Computed values

## InNbO4 [I-4m2], at 15 GPa
PET-OMAD-S (machine-learned potential) results
enthalpy relative to the Cmmm phase: 167.6 meV/atom

## V2S5 [I4/mmm], at 1.5 GPa
MACE-MPA-0 (machine-learned potential) results
enthalpy relative to the Cmmm phase: 196.8 meV/atom